First-principles data

With DFT-PBEsol, we obtain for a neutral H interstitial in SrIn6Ga2 in P4/mmm (36-atom cell, from the pure elements) a defect formation energy of 0.57 eV.

With PET-OMAD-S (machine-learned potential), we obtain for the neutral Ag vacancy (site 4 of 5) in trigonal Ag5In3 in #156 (32-atom supercell, Ag-rich conditions) a defect formation energy of 0.69 eV.

With SevenNet-0 (machine-learned potential), we obtain for the neutral N vacancy (site 7 of 8) in trigonal In5Ga2AlN8 in #156 (48-site supercell, all Δμ = 0 relative to the elemental phases) a defect formation energy of 0.88 eV.

With BEEF-vdW, we obtain for neutral antisite Se on the I sublattice in rhombohedral Mo3Se3I in #148 (28-site supercell, all Δμ = 0 relative to the elemental phases) (remark: doubtful: it includes the strain energy of another functional's geometry) a defect formation energy of 0.18 eV.

Calculations on the neutral Ba self-interstitial in trigonal BaScP2O8 in #164 (36-site supercell, all Δμ = 0 relative to the elemental phases) with DFT-HSE06 (remark: doubtful: it includes the strain energy of another functional's geometry) yield a defect formation energy of -10.13 eV.

Calculations on neutral antisite Ga on the Al sublattice (next to 1 P and 3 Sb) in orthorhombic GaAl4P2Sb3 in #44 (30-site supercell, all Δμ = 0 relative to the elemental phases) with DFT-HSE06 (remark: doubtful: it includes the strain energy of another functional's geometry) yield a defect formation energy of 0.17 eV.

Calculations on the neutral Bi self-interstitial in rhombohedral InBi2Te4 in #166 (28-site supercell, all Δμ = 0 relative to the elemental phases) with r2SCAN+D3(BJ) yield a defect formation energy of 1.31 eV.

Calculations on a neutral H interstitial in triclinic Ba2GaSnP in #2 (30-site supercell, all Δμ = 0 relative to the elemental phases) with SG4 (remark: doubtful: it includes the strain energy of another functional's geometry) yield a defect formation energy of 0.21 eV.

Calculations on a neutral Se-on-Sn antisite in LaSnSe in P4/nmm (24-atom cell, from the pure elements) with DFT-r2SCAN (remark: doubtful) yield a defect formation energy of -1.15 eV.

Calculations on neutral antisite Al on the Ag sublattice in tetragonal TiCoAgAl in #99 (32-site supercell, all Δμ = 0 relative to the elemental phases) with mBEEF (remark: doubtful: it includes the strain energy of another functional's geometry) yield a defect formation energy of -1.34 eV.

Calculations on the neutral Al vacancy in monoclinic Ba2AlTe4 in #11 (28-site supercell, all Δμ = 0 relative to the elemental phases) with optB88-vdW (remark: doubtful: it includes the strain energy of another functional's geometry) yield a defect formation energy of 3.37 eV.

Calculations on the neutral O vacancy (site 3 of 4) in monoclinic ScCu4Ga3O8 in #10 (32-site supercell, all Δμ = 0 relative to the elemental phases) with BLYP (remark: doubtful: it includes the strain energy of another functional's geometry) yield a defect formation energy of 4.44 eV.

Calculations on the neutral S vacancy (site 4 of 7) in monoclinic TiMo3S7Se in #6 (24-site supercell, all Δμ = 0 relative to the elemental phases) with DFT (LDA) (remark: doubtful: it includes the strain energy of another functional's geometry) yield a defect formation energy of 2.14 eV.

Calculations on the neutral S vacancy (site 2 of 3) in monoclinic Ba2VS4 in #11 (28-site supercell, all Δμ = 0 relative to the elemental phases) with DFT-r2SCAN yield a defect formation energy of 3.53 eV.

Calculations on a neutral Sr-on-Sb antisite in Sr2SbSnAs in P-1 (30-atom cell, from the pure elements) with BEEF-vdW (remark: doubtful: it includes the strain energy of another functional's geometry) yield a defect formation energy of 1.14 eV.

With DFT-r2SCAN, we obtain for the neutral Te vacancy (next to 3 Cd and 1 Mg) in orthorhombic MgCd3SeTe3 in #38 (32-site supercell, all Δμ = 0 relative to the elemental phases) a defect formation energy of 3.12 eV.

With DFT-HSE06, we obtain for neutral antisite Se on the W sublattice (site 2 of 2) in hexagonal NbW3S6Se2 in #187 (36-site supercell, all Δμ = 0 relative to the elemental phases) (remark: doubtful: it includes the strain energy of another functional's geometry) a defect formation energy of 6.26 eV.

Calculations on a neutral H interstitial in monoclinic Ag2SnSb in #11 (32-site supercell, all Δμ = 0 relative to the elemental phases) with DFT (LDA) (remark: doubtful: it includes the strain energy of another functional's geometry) yield a defect formation energy of 0.24 eV.

With DFT-r2SCAN, we obtain for a neutral Te interstitial in BeZnTe2 in P3m1 (36-atom cell, from the pure elements) a defect formation energy of 2.86 eV.

With LAK, we obtain for the neutral Sn vacancy (3-fold site) in monoclinic PbCdSn2S4 in #6 (32-site supercell, all Δμ = 0 relative to the elemental phases) (remark: doubtful: it includes the strain energy of another functional's geometry) a defect formation energy of -0.09 eV.

With AM05, we obtain for the neutral Al self-interstitial in trigonal Al4As3Sb in #156 (64-site supercell, all Δμ = 0 relative to the elemental phases) (remark: doubtful: it includes the strain energy of another functional's geometry) a defect formation energy of 2.32 eV.

With PET-OMat-S (machine-learned potential), we obtain for a neutral B interstitial in Ga4BAs5 in I-4 (40-atom cell, from the pure elements) a defect formation energy of 2.71 eV.

With rev-vdW-DF2, we obtain for neutral antisite As on the Ga sublattice (site 2 of 4) in monoclinic In2Ga4As5Sb in #6 (24-site supercell, all Δμ = 0 relative to the elemental phases) (remark: doubtful: it includes the strain energy of another functional's geometry) a defect formation energy of 1.76 eV.

Calculations on neutral antisite C on the Si sublattice (site 4 of 4) in monoclinic TaSi2C3 in #8 (36-site supercell, all Δμ = 0 relative to the elemental phases) with DFT-PBEsol yield a defect formation energy of 3.30 eV.

Calculations on the neutral Mg vacancy in rhombohedral Mg2La3Al7 in #166 (48-site supercell, all Δμ = 0 relative to the elemental phases) with DFT-HSE06 (remark: doubtful: it includes the strain energy of another functional's geometry) yield a defect formation energy of 0.71 eV.

With DFT-PBEsol, we obtain for the neutral Tl self-interstitial in trigonal NaTlSbCl6 in #149 (27-site supercell, all Δμ = 0 relative to the elemental phases) a defect formation energy of -1.74 eV.

Calculations on the neutral In self-interstitial in rhombohedral MgCdIn4O8 in #160 (28-site supercell, all Δμ = 0 relative to the elemental phases) with DFT-r2SCAN yield a defect formation energy of 4.37 eV.

With r2SCAN+D3(BJ)-ATM, we obtain for a neutral O vacancy in LaY2InO in P4/mmm (30-atom cell, from the pure elements) a defect formation energy of 6.85 eV.

With mBEEF, we obtain for the neutral Se self-interstitial in monoclinic SbSe in #12 (36-atom supercell, Sb-rich conditions) (remark: doubtful: it includes the strain energy of another functional's geometry) a defect formation energy of 0.97 eV.

With DFT-HSE06, we obtain for the neutral Cu vacancy (next to 4 Cu, 2 Ge and 6 Zn) in monoclinic Cu6Zn5Ge in #10 (24-site supercell, all Δμ = 0 relative to the elemental phases) (remark: doubtful: it includes the strain energy of another functional's geometry) a defect formation energy of 0.39 eV.

With r2SCAN+rVV10, we obtain for neutral antisite Sc on the Au sublattice in tetragonal ScNi2Au in #123 (32-site supercell, all Δμ = 0 relative to the elemental phases) a defect formation energy of 1.15 eV.

With DFT-PBEsol, we obtain for the neutral Ta vacancy (next to 1 Cr, 9 Ta and 4 W) in tetragonal Ta4WCr in #123 (24-site supercell, all Δμ = 0 relative to the elemental phases) a defect formation energy of 4.13 eV.